Computed values

* trigonal Zr<sub>3</sub>S<sub>2</sub>Se<sub>2</sub>Te<sub>2</sub> [P3m1, no. 156], P3m1 ordering, 17% unlike pairs: PET-OMAD-S (machine-learned potential) (remark: doubtful: it includes the strain energy of another functional's geometry) energy per atom referenced to the P3m1-ordered phase with 33% unlike pairs 2.182 meV per atom